| crystal | space group | case | theory | electron affinity (EA) [eV] |
|---|---|---|---|---|
| (11$\bar{2}$0)-oriented InAlSb$_2$ surface | R3m, No. 160 | 9.0 Å slab | hybrid DFT (HSE06) | 3.78 |
| (11$\bar{2}$0)-oriented InGa$_4$As$_5$ surface | R3m, No. 160 | 8.1 Å slab | HSEsol | 3.81 |
| (11$\bar{2}$0)-oriented ScZnInO$_4$ surface | R3m, No. 160 | 5.2 Å slab | DFT (LDA) | 4.24 |
| GaInAsSb | R3m | (11-20) surface, 8.8 Å film | DFT-PBE | 4.01 |